formula; functional; valence-band offset (CdF2 minus CaMg2As2) [eV]; conduction-band offset (CdF2 minus CaMg2As2) [eV]
Fm-3m CdF2(111) on P-3m1 CaMg2As2(0001); r2SCAN+rVV10 with HSE06 band edges; -5.06; -1.68